crystal, symmetry, theory, calculated band gap [eV]
PdCrTe4, P2/m, HSE06 hybrid DFT, 0.00